{"compound": "a free-standing (001) film of 6 cation layers cut from monoclinic (P21/c) ZrO2", "system": "2×1 cell, bare, doped with 1 Nb for Zr and 1 N for O per 54 Å² cell, dopants in the second cation layer", "method": "r2SCAN on r2SCAN+rVV10 geometries", "remark": "the same calculation in r2SCAN+rVV10 missed its lab check", "E_seg, energy with the dopant at the segregated site minus that with it at the film center [eV per Nb]": -0.192}